First-principles data

Within PBEsol, SnAgBaNaS4 (space group I-4) (at 1 GPa) is found to have a static dielectric constant κ of 12.1.
Within r2SCAN, AuCs2As (space group Cmcm) ((001) biaxial strain, ε = +1.5%) (remark: doubtful) is found to have a static dielectric constant κ of 12.5.
Ca2BaF6 (space group Immm) was studied in PBEsol, where its static dielectric constant κ equals 9.4.
Al2BaO4 (space group C2) was studied in r2SCAN, where its static dielectric constant κ equals 12.5.
Cd2SrRb2O4 (space group C2/m) (keeping the Rb2BaCd2O4 lattice) was studied in PBEsol, where its static dielectric constant κ equals 11.6.
Within r2SCAN, Rb2Cu2SSe (space group Amm2) (on the lattice of Cs2Cu2SSe) is found to have a static dielectric constant κ of 9.5.
Al3In2As3P2 (space group Imm2) (at 6 GPa) was studied in r2SCAN, where its static dielectric constant κ equals 10.6.
Within PBEsol, Al3Ga4InN8 (space group R3m) (remark: doubtful) is found to have a static dielectric constant κ of 10.3.
Within r2SCAN, Y4SeS5 (space group Cm) is found to have a static dielectric constant κ of 15.0.
Within PBEsol, Y2LuN3 (space group Imm2) is found to have a static dielectric constant κ of 11.7.
GaAl3O6 (space group Pc) (-2% strain applied along the [010] axis) was studied in PBEsol, where its static dielectric constant κ equals 13.6.
Within r2SCAN, CaMg2WO6 (space group R3) is found to have a static dielectric constant κ of 14.4.